compound, case, functional, remark, "energy referenced to the average over O sites, charge +1 [eV]"
interstitial H in amorphous InGaZnO4 of low density (5.53 g/cm³), mean over O sites bonded to 1 In + 1 Ga + 1 Zn, r2SCAN, a learned potential made the glass; not checked against measurements, -0.12